First-principles data

K2FeInO4 (space group I-4) | r²SCAN+rVV10 | density: 3.96 g/cm³ | energy above competing phases: 108 meV/atom | cohesive energy: 4.35 eV/atom